Simulation summary

## (11-2)-oriented MoTaTi4 surface [C2/m, #12]
r2SCAN results
specific surface energy: 2.14 J m-2

## (001)-oriented As23Ir8N surface [Pm, #6]
r2SCAN results
specific surface energy: 1.10 J m-2